[ωB97M-V//ωB97X-D3(BJ)] the gas-phase dissociation WOS⁺ → WO⁺ + S (remark: not checked against measurements): dissociation energy D_0 = 4.31 eV
[DD-r2SCAN] monoclinic zirconium oxide (P2_1/c), Cr replacing Zr (Cr(Zr)), total magnetic moment 0 μB for q = +2 and 1 μB for q = +1 (remark: the same atoms are lower as another defect; the spin is unsure; a lower electronic state was found; the host also self-traps holes; such barriers missed their lab check, and real ones can be far lower): classical hole capture barrier at charge +1 from the configuration coordinate diagram = 0.08 eV, Marcus barrier height for hole trapping at the defect with charge +1 = 0.07 eV